DFT results

tetragonal Au2Mg4Ca (001) surface in P4_2/mnm, 8.9 Å thick layer / r²SCAN / ⟨dNN⟩: 2.768 angstrom / z_max − z_min of the slab's atomic positions: 6.636 angstrom / smallest interatomic separation: 2.668 angstrom
orthorhombic PdMg4Ba in Pmma, neutral missing Ba atom, supercell size: 24 atoms / HSE06 / density of states within about 0.4 eV of the Fermi energy: 0.492 states/eV per atom